{"formula": "reaction HCl + Al(OH)2(OAl(OH)2(H2O))(H2O) → AlCl(OH)2(H2O) + Al(OH)3(H2O) in water", "case": "undissociated solutes at 1 mol L⁻¹ in pure water, no explicit solvent molecules", "xc": "ωB97M-V/SMD//B3LYP-D4", "remark": "checked against only a few measurements", "change in Gibbs energy on reaction at 25 °C [kJ/mol]": -2.1, "ΔE_elec of reaction [kJ/mol]": 8.5}
{"formula": "reaction SiHI* → SiH* + I* on Si-terminated ZrSi2(021) (axes c < a < b)", "xc": "optB88-vdW//rev-vdW-DF2", "remark": "not checked against measurements", "reaction energy with each species adsorbed separately [eV]": -0.89}
{"formula": "Mo(110), with half a layer of O in threefold hollows (2×1)", "case": "C atom (bonded to 3 H and N; one of 2 alike) of intact adsorbed 1,3-dimethylimidazol-2-ylidene, coverage 0.89 per nm²", "xc": "r²SCAN ΔSCF on r²SCAN+rVV10 geometries", "remark": "its lab check passed, but had no case like this", "C 1s binding energy (referenced to the Fermi level, calibrated to one measured line) [eV]": 286.19}
{"formula": "In4AsP3", "sg": "P-43m, no. 215", "case": "Ti_{i}, ordered alloy", "xc": "HSE06 hybrid DFT", "remark": "a lower state may be missing; this method missed its lab check on levels", "ZPL (e⁻ capture at q = +3) [eV]": 0.72, "lattice relaxation energy for electron capture by the +3 charge state [eV]": 0.15, "avg. phonon energy (e⁻ capture at q = +3) [meV]": 31, "lower limit of the Huang-Rhys parameter for electron capture at q = +3": 4.8, "classical barrier for nonradiative electron capture in the +3 charge state [eV]": 0.54, "emission peak energy for radiative electron capture in charge state +3 [eV]": 0.57}
{"formula": "2H-tungsten disulphide", "case": "Y_{W}", "xc": "G₀W₀@r²SCAN + r²SCAN+rVV10 relaxation energies", "remark": "less sure for a partly filled d or f shell; the carriers may be the host's own; not converged with the cell's size; not checked against measurements", "(-/2-) double acceptor level above the valence band [eV]": 0.97}
{"formula": "Si(001)-(2×1)-Cl surface", "case": "reaction SiH3(g) + Cl* → SiH3Cl(g) (abstraction by a radical) at a surface Ge atom next to Ge, 2.36 nm² simulation cell", "xc": "HSE06-D3(BJ)//r²SCAN+rVV10 with a ωB97M-V cluster correction", "remark": "not checked against measurements", "binding energy before reaction (negative if bound) [eV]": -0.14, "ΔE_rxn from the separated reactants to the separated products [eV]": -1.15, "ΔE_rxn from the separated reactants to the adsorbed products, prior to desorption [eV]": -1.46, "E_des (product) [eV]": 0.31}
{"formula": "Ru(0001), with a quarter layer of O in hcp hollows (2×2)", "case": "Cl atom (bonded to 3 Ru of the surface) of reacted BCl3 (split into BCl2 (on O and Ru) and Cl (on Ru)), coverage 0.99 per nm²", "xc": "r²SCAN on r²SCAN+rVV10 geometries", "remark": "other products may be lower", "Q_Bader of Cl (ground state) [e]": -0.45, "net Bader charge of the core-ionized chlorine atom, core-hole charge included [e]": -0.01, "ΔN_Bader of the adsorbate (core-hole state minus ground state, overestimates charge transfer)": 0.59}
{"formula": "4H-carborundum", "sg": "P63mc, no. 186", "case": "Sc_{C}, 4H polytype, hexagonal C site, charge state +1, Sc relaxed off-center, resembling a vacancy-interstitial pair, free-carrier scattering neglected, defect concentration 1×10²⁰ cm⁻³, directionally averaged", "xc": "r²SCAN + T-matrix and Boltzmann transport", "remark": "this method missed its lab check on dopants that give free carriers; the defect's scattering is probably a little low", "lattice contribution to the thermal conductivity at 200 K [W/(m·K)]": 306, "lattice contribution to the thermal conductivity at 400 K [W/(m·K)]": 126, "lattice contribution to the thermal conductivity at 600 K [W/(m·K)]": 85.9}